* ordered InP₀.₅As₀.₅ (R3m), (11-20) slab, d_slab = 6.4 Å: PBE IP 5.05 eV
* ordered AlSe₀.₅S₀.₅ (P3m1): PBE+D3(BJ) E_form -0.78 eV atom⁻¹
* AuAlSb4O12 (P2/m), neutral Al-on-Sb antisite (site 1 of 2), 36-atom cell: r2SCAN+SOC average DOS within approximately ±0.4 eV of the Fermi level 0.128 states/eV per atom
* GaAlNP (Pmm2), neutral Al vacancy, 32-atom cell, from the pure elements: PBEsol defect formation enthalpy ΔH_f 3.64 eV